Computed values

vitreous HfSiO₄, reaction Si-O + CH3OH → Si-OCH3 + H-O of one molecule with one Si-O bond, a single typical 1.62 Å bond between the attacked Si (bound to 4 O) and the leaving O (bound to 2 Si, bond angle 133°) / r2SCAN+rVV10 (remark: this method missed its lab check on reaction energies; a learned potential made the glass; other bonds change too; the search is unsure in glasses with a metal) / E(product) − E(empty glass) − E(free molecule): 0.68 eV
the reaction BHOC(CH3)(CHC(CH3)(O))* → BOC(CH3)(CHC(CH3)(O))* + H* on Pt(111) / optB88-vdW//rev-vdW-DF2 (remark: not checked against measurements) / reaction energy at infinite separation of the adsorbed species: -0.48 eV
otherwise H-terminated Ge(001)-(2×1), reaction InCl3(g) → InCl2* + Cl* (dissociative adsorption) at the two atoms of one dimer (bare Ge and bare Ge), 2.56 nm² supercell / HSE06-D3(BJ)//r2SCAN+rVV10 with a ωB97M-V cluster correction (remark: not checked against measurements) / E(product) − E(separated reactants): -2.46 eV
SiH₃Cl* → SiH₂Cl* + H* step on Si-terminated NbSi₂(101̄2) at a N(CH₃)₂ precoverage of 3.9 nm⁻², supercell area of 1.53 nm² / r2SCAN+rVV10//rev-vdW-DF2 (remark: not checked against measurements; an adsorbed state may be short-lived) / reaction energy at infinite separation of the adsorbed species: -0.97 eV
the reaction Ti(CH3)Cl3* + AlCl2* → Ti(CH3)Cl2* + AlCl3* on Al-terminated Al3Ti(110) / optB88-vdW//rev-vdW-DF2 (remark: this method puts whole depositions too far uphill) / reaction energy at infinite separation of the adsorbed species: 0.17 eV
the reaction SiI2CH3* → CH3* + SiI2* on Si-terminated HfSi(210) (axes b < c < a) / optB88-vdW//rev-vdW-DF2 (remark: not checked against measurements) / reaction energy at infinite separation of the adsorbed species: 0.75 eV
a-SiBCN (8 at.% H, Si₂₈B₂₄N₅₄C₈H₁₀ supercell), reaction B-C + HBr → B-Br + H-C of one molecule with one B-C bond, single representative site, B-C length 1.55 Å, attacked B coordination 2 N + 1 C, leaving C coordination 2 B + 2 Si, angles at C of 99, 111 and 118 deg to the bond / r2SCAN on r2SCAN+rVV10 geometries (remark: the same calculation in r2SCAN+rVV10 missed its lab check on reaction energies; the glass is a bond-switching model; this glass's gap and easiest reactions may be those of defects; the molecule splits at another bond first) / E(product) − E(empty glass) − E(free molecule): 1.20 eV
cleavage of SiHCl₃* into SiHCl₂* and Cl* on CoSi(100) with Co/Si termination and 1.9 preadsorbed EtCp per nm², supercell area of 1.56 nm² / RPBE//rev-vdW-DF2 (remark: not checked against measurements; it may split as it lands) / reaction energy at infinite separation of the adsorbed species: -1.07 eV